First-principles data

At the PBEsol on HSE06 geometries level, a carbon–carbon defect pair (C_Si–C_Si) in 3C-carborundum (space group F-43m, no. 216) (3C polytype, charge +1, spin 1/2, about Cs symmetry, nucleus: Si with 4 C at 1.88 to 1.92 Å, 4.3 Å from the atom with the most spin) (remark: the isotropic part lacks core polarization) shows an isotropic ²⁹Si hyperfine parameter A_iso of -12.3 MHz and an axial spin-dipolar term b of the ²⁹Si A-tensor (A∥ = a_iso + 2b) of -2.08 MHz.
According to hybrid DFT (HSE06), a gallium–selenium defect pair (Ga_Si–Se_Si) in diamond cubic elemental silicon (charge 0, spin 1/2, about C3v symmetry, nucleus: Si with 4 Si at 2.35 to 2.36 Å, 3.72 Å from the atom with the most spin, mean of 6 alike) (remark: probably depends on the cell's size; the isotropic part lacks core polarization) has an isotropic ²⁹Si hyperfine parameter A_iso of -15.8 MHz and an axial spin-dipolar term b of the ²⁹Si A-tensor (A∥ = a_iso + 2b) of -0.78 MHz.
At the hybrid DFT (HSE06) level, a silicon–titanium defect pair (Si_N–Ti_Si) in beta-trisilicon tetranitride (charge +3, spin 1, on the N site with 3 Si at a mean 1.74 Å, about Cs symmetry, nucleus: Si with 4 N at 1.72 to 1.78 Å, 3.99 Å from the atom with the most spin, mean of 2 alike) (remark: the isotropic part lacks core polarization) shows an isotropic ²⁹Si hyperfine parameter A_iso of -4.95 MHz and an axial spin-dipolar term b of the ²⁹Si A-tensor (A∥ = a_iso + 2b) of -0.48 MHz.
According to PBEsol on HSE06 geometries, a substitutional silver impurity at the silicon site (Ag_Si) in zincblende Si0.5Ge0.5 (space group F-43m, no. 216) (an ordered alloy, charge 0, spin 1/2, about Cs symmetry, nucleus: Si with 4 Ge at 2.38 to 2.40 Å, 4.67 Å from the atom with the most spin, mean of 2 alike) (remark: not the lowest state that a search found; not HSE06's ground state; may be spin-contaminated; sensitive to the k-mesh; rough, as it's sensitive to the k-mesh; the isotropic part lacks core polarization) has an isotropic ²⁹Si hyperfine parameter A_iso of -8.09 MHz and an axial spin-dipolar term b of the ²⁹Si A-tensor (A∥ = a_iso + 2b) of -2.52 MHz.
At the r²SCAN on HSE06 geometries level, a magnesium–tin defect pair (Mg_Si–Sn_Si) in low quartz (silicon(IV) oxide) (charge -1, spin 1/2, about C1 symmetry, nucleus: Si with 4 O at 1.60 to 1.63 Å, 3.37 Å from the atom with the most spin) (remark: HSE06, which gave the structure, may spread the hole too far; the isotropic part lacks core polarization) shows an isotropic ²⁹Si hyperfine parameter A_iso of 15.8 MHz and an axial spin-dipolar term b of the ²⁹Si A-tensor (A∥ = a_iso + 2b) of -1.75 MHz.